First-principles data

crystal & space group & system & theory & result \\
\hline
InP & - & shear strain of +2.4% between the [110] and [001] directions & GGA-PBEsol & frequency of the lowest Γ-point optical mode (negative values denote imaginary frequencies) 294.1 cm^-1 \\
CaSn$_{2}$Se$_{3}$ & P$\bar{3}$m1, trigonal & - & PET-OMAD-S (machine-learned potential) & frequency of the lowest Γ-point optical mode (negative values denote imaginary frequencies) 50.98 cm^-1; lattice thermal conductivity at 300 K, averaged over x, y and z 1.364 W/mK; lattice thermal conductivity κ$_{⊥}$ (normal to c) at 300 K 1.382 W/mK; phonon thermal conductivity along the c-axis at 300 K 1.326 W/mK; orientation-averaged phonon thermal conductivity at 300 K for isotopically pure material 1.372 W/mK \\
Ca3Ag2Zn2P4 & P-3m1 & - & GGA-PBEsol & frequency of the lowest Γ-point optical mode (negative values denote imaginary frequencies) 55.61 cm^-1 \\
LiYTe$_{2}$ & P3m1, trigonal & - & PET-MAD-S 1.6 (machine-learned potential) & frequency of the lowest Γ-point optical mode (negative values denote imaginary frequencies) 77.94 cm^-1 \\
ordered In$_{0.75}$Ga$_{0.25}$P & Amm2, orthorhombic & - & GGA-PBEsol & frequency of the lowest Γ-point optical mode (negative values denote imaginary frequencies) 52.69 cm^-1; lattice thermal conductivity at 300 K, averaged over x, y and z 37.16 W/mK; orientation-averaged phonon thermal conductivity at 300 K for isotopically pure material 37.67 W/mK \\
Ga$_{3}$PAs$_{2}$ & Cmc2$_{1}$, orthorhombic & - & GGA-PBEsol & frequency of the lowest Γ-point optical mode (negative values denote imaginary frequencies) 59.57 cm^-1; lattice thermal conductivity at 300 K, averaged over x, y and z 28.36 W/mK; orientation-averaged phonon thermal conductivity at 300 K for isotopically pure material 28.84 W/mK \\
Li$_{2}$HgSiSe$_{4}$ & I$\bar{4}$2m, tetragonal & - & PET-OMAD-S (machine-learned potential) & frequency of the lowest Γ-point optical mode (negative values denote imaginary frequencies) 41.56 cm^-1; lattice thermal conductivity at 300 K, averaged over x, y and z 1.817 W/mK; lattice thermal conductivity κ$_{⊥}$ (normal to c) at 300 K 1.969 W/mK; phonon thermal conductivity along the c-axis at 300 K 1.515 W/mK; orientation-averaged phonon thermal conductivity at 300 K for isotopically pure material 1.844 W/mK \\
Ga$_{3}$NPSb & P3m1, trigonal & shear strain of +1.5% between the [0001] and [11$\bar{2}$0] directions & GGA-PBEsol & frequency of the lowest Γ-point optical mode (negative values denote imaginary frequencies) 44.30 cm^-1 \\
AlZr$_{2}$Ti & P4/mmm, tetragonal & - & GGA-PBEsol & frequency of the lowest Γ-point optical mode (negative values denote imaginary frequencies) 123.8 cm^-1; phonon-induced electrical resistivity parallel to the basal plane at 300 K 46.98 μΩ·cm; ρ$_{c}$ (phonon-limited, 300 K) 63.77 μΩ·cm; EPC constant λ 1.093; electron mean free path (EMFP) at 300 K 1.997 nm \\
Ba$_{6}$PtAg & Amm2, orthorhombic & in the unit cell of Ca$_{6}$PtAg & GGA-PBEsol & frequency of the lowest Γ-point optical mode (negative values denote imaginary frequencies) 31.06 cm^-1 \\
Zr$_{2}$VAlN$_{2}$ & Imm2, orthorhombic & - & GGA-PBEsol & frequency of the lowest Γ-point optical mode (negative values denote imaginary frequencies) -58.19 cm^-1 \\
Ca2Sn3O8 & C2/m & +1% uniaxial strain along [010] & r²SCAN & frequency of the lowest Γ-point optical mode (negative values denote imaginary frequencies) 120.8 cm^-1; orientationally averaged electronic relative permittivity ε$_{r}$,∞ 3.450; n$_{∞}$ (orientational average) 1.857 \\